{"compound": "HfO₂ in the tetragonal P42/nmc structure with Y replacing 6.25% of the cations, charge-balanced by vacancies on 1.56% of the O sites", "system": "clamped to the polar phase's (111) plane at +1% biaxial strain, in its own lowest orientation, one quasi-random Hf30Y2O63 cell", "method": "PBEsol", "remark": "not checked against measurements; the tetragonal cell is distorted, and is tetragonal only on average", "pseudocubic lattice parameter, shortest axis [angstrom]": 5.081, "length of the middle pseudocubic axis [angstrom]": 5.087, "longest pseudocubic lattice constant [angstrom]": 5.173}